Calculated properties

compound & symmetry & method & remark & alloy formation enthalpy from the R3m parent compounds GeS and CdS [meV/atom] \\
\hline
CdGe3S4 & R3m & GGA-PBE & doubtful: the cell and its end members may not have kept one structure & -8.284 \\